Calculations on gaseous Si(O)MeCl (name: chloro(methyl)oxosilicon) with G0W0@ωB97X-D3(BJ)//ωB97X-D3(BJ) (remark: not checked against measurements) yield a binding energy of occupied level 9, counted from the highest, with levels of like energy grouped of 24.0 eV, a binding energy of occupied level 10, counted from the highest, with levels of like energy grouped of 26.2 eV and a binding energy of occupied level 11, counted from the highest, with levels of like energy grouped of 28.6 eV.